| crystal | space group | theory | E$_{f}$ [eV/atom] |
|---|---|---|---|
| ScAg2In4 | P4/mmm | r2SCAN+rVV10 | -0.25 |